* theta-Al2O3, aluminum vacancy, q = +2, S = 3/2, 4-fold coordinated Al site with a mean O–Al distance of 1.77 Å, approximate C1 symmetry: DD-PBE0 on HSE06 geometries (remark: a lower, rearranged state exists; the state is in doubt; the ground state is unsure) total spin population on the Al atoms -0.04 electrons, total spin population on the O atoms 3.04 electrons